Calculated properties

r2SCAN+D3(BJ) run on TaW2S2Se4 [P3m1], at 2 GPa finished: computed bandgap energy = 0.00 eV
rev-vdW-DF2 run on SbSeBr [P3m1] finished: computed bandgap energy = 0.82 eV; vs experiment: SbSeBr (SbSI type, Pnma): band gap = 1.84 eV